First-principles data

crystal & case & method & remark & result \\
\hline
Si0.5Ge0.5(100)-(2×1), with one F on each dimer atom & etch step (*Ge)2(*SiF)GeF + HF(g) → (*Ge)(*SiF)GeF2 + *GeH (HF breaking the Ge-Ge back bond), 1.22 nm² cell & r²SCAN+rVV10 & one random arrangement of the alloy & Ge-F separation at the saddle point (bond formed in the reaction) 1.96 Å; Ge-H separation at the saddle point (bond formed in the reaction) 1.91 Å; F-H separation at the saddle point (bond broken in the reaction) 1.10 Å; Ge-Ge distance at the transition state, a bond that the reaction breaks 3.09 Å; lower bound on the imaginary-mode wavenumber of the transition state 451 1/cm \\
Ge(100)(2×1) with two H atoms per dimer (one on each Ge) & etch step (*Ge)2(*GeH)GeF + HF(g) + HF(g) → (*Ge)2GeF2 + *GeH2 + HF(g) (HF breaking the Ge-Ge dimer bond, with a second HF as the proton's relay), 1.28 nm² cell & r²SCAN+rVV10 & - & Ge-F distance at the transition state (a bond that the reaction forms) 2.12 Å; F-H distance at the transition state (a bond that the reaction forms) 1.40 Å; Ge-H distance at the transition state (a bond that the reaction forms) 2.11 Å; F-H distance at the transition state (a bond that the reaction breaks, shorter of two) 0.99 Å; F-H distance at the transition state (a bond that the reaction breaks, longer of two) 0.99 Å; TS bond distance of the Ge–Ge bond cleaved in the reaction 3.33 Å \\